Calculated properties

- CdSb2 [I4122]: r2SCAN+rVV10 shifted to the HSE06 gap calculated energy difference ΔE (absorption onset minus band gap) 0.45 eV, photon energy at which the direct absorption coefficient reaches 10 μm⁻¹ 1.51 eV, direct-transition absorption coefficient α(589 nm) 40 per μm, η_max of an ideal 0.5 μm thick solar cell (direct transitions only) 7.9 %